Calculated properties

| Crystal | Symmetry | Case | Theory | Remark | Transverse orbital magnetoresistance Δρ/ρ (averaged over three axes, with field times mean free path at 100 T nm) [%] | Transverse orbital magnetoresistance Δρ/ρ (averaged over three axes, with field times mean free path at 1000 T nm) [%] | Longitudinal orbital magnetoresistance Δρ/ρ (averaged over three axes, with field times mean free path at 100 T nm) [%] | Longitudinal orbital magnetoresistance Δρ/ρ (averaged over three axes, with field times mean free path at 1000 T nm) [%] |
|---|---|---|---|---|---|---|---|---|
| half-Heusler BiCuMg | - | structure optimized with r2SCAN | HSE06 + Boltzmann transport with a constant mean free path | not checked against measurements | 1.8 | 67 | 1.4 | 23 |
| CdY₂Ge₂ | P4/mbm, No. 127 | structure optimized with r2SCAN | LAK + Boltzmann transport with a constant mean free path | not checked against measurements | 2.2 | 55 | 0.92 | 17 |
| Ta₃Ca₂Li₂O₁₀ | I4/mmm, No. 139 | structure optimized with r2SCAN | LAK + Boltzmann transport with a constant mean free path | not checked against measurements | 0.77 | 45 | 0.056 | 0.44 |
| IrYGe | Pnma, No. 62 | r2SCAN cell and atomic positions, with c > a > b | LAK + Boltzmann transport with a constant mean free path | not checked against measurements | 0.57 | 27 | 0.30 | 11 |
| HfCuGe2 | P4/nmm | r2SCAN structure | r2SCAN+SOC + Boltzmann transport with a constant mean free path | not checked against measurements | 2.1 | 62 | 1.2 | 30 |
| Cu₂La | P6/mmm, No. 191 | structure optimized with r2SCAN | HSE06 + Boltzmann transport with a constant mean free path | not checked against measurements | 1.0 | 35 | 0.43 | 11 |
| BiPd | P6₃/mmc, No. 194 | structure optimized with r2SCAN | LAK + Boltzmann transport with a constant mean free path | not checked against measurements | 0.85 | 27 | 0.40 | 12 |
| Hg₃Mg₅ | P6₃/mcm, No. 193 | structure optimized with r2SCAN | LAK + Boltzmann transport with a constant mean free path | not checked against measurements | 6.2 | 99 | 3.3 | 33 |
| fcc La | Fm-3m | r2SCAN structure | PBEsol + Boltzmann transport with a constant mean free path | not checked against measurements; the structure isn't fully relaxed; the lattice has imaginary phonons at 295 K in one or more functionals | 1.3 | 33 | 0.75 | 20 |
| Sn₃GaHf₅ | P6₃/mcm, No. 193 | structure optimized with r2SCAN | LAK + Boltzmann transport with a constant mean free path | not checked against measurements | 4.1 | 77 | 1.5 | 20 |
| CuYP₂ | P4/nmm, No. 129 | structure optimized with r2SCAN | HSE06 + Boltzmann transport with a constant mean free path | not checked against measurements | 0.77 | 41 | 0.14 | 1.8 |
| Pt₄La₃ | R3̄, No. 148 | structure optimized with r2SCAN | r2SCAN + Boltzmann transport with a constant mean free path | not checked against measurements | 3.3 | 83 | 1.8 | 35 |
| rock-salt TiN | - | structure optimized with r2SCAN | r2SCAN + Boltzmann transport with a constant mean free path | not checked against measurements | 0.24 | 7.8 | 0.099 | 2.0 |
| Nb₇As₄ | C2/m, No. 12 | crystal structure from r²SCAN, cell edges b, c, a in order of increasing length | HSE06 + Boltzmann transport with a constant mean free path | not checked against measurements | 5.8 | 110 | 3.5 | 53 |
| 1212-type Cu₂CaSr₂TlO₇ | - | structure optimized with r2SCAN | PBEsol + Boltzmann transport with a constant mean free path | not checked against measurements | 0.71 | 33 | 0.16 | 7.2 |
| NaTl-type LiCd | Fd-3m | r2SCAN structure | HSE06 + Boltzmann transport with a constant mean free path | not checked against measurements | 0.54 | 19 | 0.33 | 10 |
| MoYC₂ | Pnma, No. 62 | r2SCAN cell and atomic positions, with c > a > b | HSE06 + Boltzmann transport with a constant mean free path | not checked against measurements | 2.2 | 57 | 0.99 | 19 |
| body-centered cubic Hg | - | structure optimized with r2SCAN | LAK + Boltzmann transport with a constant mean free path | not checked against measurements; the lattice has imaginary phonons at 295 K in one or more functionals | 0.92 | 45 | 0.44 | 16 |
| YNiSi3 | Cmmm | r2SCAN structure, axes a < c < b | r2SCAN+SOC + Boltzmann transport with a constant mean free path | not checked against measurements | 2.2 | 57 | 0.89 | 19 |
| NbPS | Immm, No. 71 | r2SCAN-relaxed structure, a < b < c | r2SCAN+SOC + Boltzmann transport with a constant mean free path | not checked against measurements | 1.2 | 45 | 0.33 | 9.9 |
| CaIrSn2 | Cmcm | r2SCAN structure, axes a < c < b | PBEsol + Boltzmann transport with a constant mean free path | not checked against measurements | 1.5 | 39 | 0.51 | 10 |
| Ta₅Sb₄ | I4/m, No. 87 | structure optimized with r2SCAN | LAK + Boltzmann transport with a constant mean free path | not checked against measurements | 3.1 | 82 | 2.2 | 51 |
| fcc Cu | - | structure optimized with r2SCAN | LAK + Boltzmann transport with a constant mean free path | not checked against measurements | 0.027 | 2.0 | 0.062 | 4.8 |
| GaBaGe | P6₃/mmc, No. 194 | structure optimized with r2SCAN | PBEsol + Boltzmann transport with a constant mean free path | not checked against measurements | 0.91 | 42 | 0.17 | 7.2 |